DFT results

Task: estimate the DFT-PBEsol result for Cd substituting for In (next to 3 Cu, 3 In and 8 Ni) in Ni5Cu3In4 (P3m1) (1 in 12).
Answer: density of electronic states g(E) within roughly 0.4 eV on either side of the Fermi level 0.560 states/eV per atom

Q: What does HISS give for the (11-20) surface of InAlSbAs (P3m1) (17.3 Å film)?
A: The calculated E_gap is 1.44 eV.

Q: What does DFT-r2SCAN give for a (010) slab of Ga2 In3 P3 Sb2 (Cm, monoclinic) (6.3 Å film)?
A: The surface energy γ is 0.61 J/m2.

Q: What does DFT-PBEsol give for a (110) slab of Ag2 Ba1 Se2 Si1 Te2 (Fmm2, orthorhombic) (10.9 Å film)?
A: The surface energy γ is 0.22 J/m2.

Q: What does DFT-r2SCAN give for neutral antisite Si on the Pd sublattice (5-fold site) in Al1 La2 Pd3 Si4 (P-4m2, tetragonal) (30-atom cell)?
A: The mean radial displacement of the defect's first coordination shell (positive outward) is -0.007 Å and the maximum displacement of a host atom from its unrelaxed position is 0.146 Å.

Task: estimate the DFT-r2SCAN result for a (10-10) slab of Fe1 Pt5 (P-62m, hexagonal) (16.5 Å film).
Answer: total magnetic moment per atom 0.90 μ_B/atom

Task: estimate the DFT-r2SCAN result for Al on the Zn site (6-fold site) in Ca1 Zn2 (P63/mmc, hexagonal) (1 in 24).
Answer: cell length a 5.558 Å, c lattice constant 8.769 Å, average distance from the dopant site to its 6 nearest neighbors 2.729 Å and atomic volume change ΔΩ/Ω0 0.347 %

Q: What does PBEsol+SOC give for a (110) slab of CsCl-type NpTe (10.4 Å film)?
A: The calculated E_gap is 0.00 eV.

Q: What does DFT (LDA) give for As4 Bi12 S23 Sb1 (Cm, monoclinic) (remark: doubtful)?
A: The largest local magnetic moment (spin contribution) is 0.009 μB.

Q: What does DFT-HSE06 give for Ca2 Cd1 P1 Sb1 (Cmc21, orthorhombic)?
A: The calculated E_gap is 1.40 eV.

Q: What does r²SCAN+SOC give for a (11-20) slab of C4 Mo2 Ta1 W1 (P3m1, trigonal) (7.3 Å film)?
A: The density of electronic states g(E) within roughly 0.2 eV on either side of the Fermi level is 0.510 states/eV per atom.

Task: estimate the DFT-r2SCAN result for a (100) slab of Co1 Cu4 Pt2 (Immm, orthorhombic) (5.3 Å film).
Answer: total magnetic moment per atom 0.34 μ_B/atom

Q: What does r²SCAN+D3(BJ) give for a neutral H-site vacancy (site 1 of 2) in Cl1 H2 I3 Y2 (P3m1, trigonal) (32-atom cell)?
A: The net spin magnetization integrated over the cell is 1 μB and the largest local magnetic moment (spin contribution) is 0.084 μB.

Q: What does DFT-PBEsol give for Ag2 Au5 In3 (C2/c, monoclinic)?
A: The lowest Γ-point phonon frequency excluding acoustic modes (imaginary reported as negative) is 23.59 cm-1.

Q: What does DFT-r2SCAN give for a neutral O-site vacancy in O1 Zn1 (Pm-3n, cubic) (24-atom cell)?
A: The median photon energy of the optical transitions is 5.949 eV.

Q: What does r²SCAN+rVV10 give for a neutral Ni-on-Cu antisite (next to 8 Cu and 2 Ni) in LaNiCu11 (P-1) (26-atom cell)?
A: The density of electronic states g(E) within roughly 0.4 eV on either side of the Fermi level is 0.409 states/eV per atom.

Q: What does DFT-PBEsol give for a (010) slab of Ga5 Ru6 Ta1 (Cmmm, orthorhombic) (19.2 Å film)?
A: The calculated E_gap is 0.00 eV.

Q: What does PBEsol+SOC give for the (100) surface of UNi2P2 (I4/mmm) (5.6 Å film) (remark: doubtful)?
A: The calculated E_gap is 0.00 eV.

Task: estimate the DFT-HSE06 result for W on the Nb site in Co6 Nb1 Ti1 (P-6m2, hexagonal) (1 in 6).
Answer: substitution energy E_sub 0.52 eV

Task: estimate the TASK result for B2 F2 O3 Pb1 (P31m, trigonal).
Answer: average electron effective mass 1.09 m_e

Task: estimate the DFT-HSE06 result for neutral antisite Fe on the Cu sublattice in quadruple perovskite SrFe4Cu3O12 (Im-3, cubic) (40-atom cell) (remark: doubtful).
Answer: net spin magnetization integrated over the cell 33 μB and largest local magnetic moment (spin contribution) 4.176 μB

Q: What does DFT-r2SCAN give for Ga substituting for Sn in BaB2SnO6 (R-3) (1 in 4)?
A: The net spin magnetization integrated over the cell is 0.999 μB and the largest local magnetic moment (spin contribution) is 0.083 μB.

Task: estimate the rVV10 result for Cd substituting for Ta (site 2 of 2) in 6R-TaS2 (R3m) (1 in 8).
Answer: substitution energy E_sub 3.71 eV

Q: What does DFT (LDA) give for neutral antisite Ba on the Ca sublattice in Ba1 Ca1 Te3 Zn1 (Cmcm, orthorhombic) (36-atom cell, from the pure elements) (remark: doubtful: it includes the strain energy of another functional's geometry)?
A: The defect formation energy is -0.22 eV.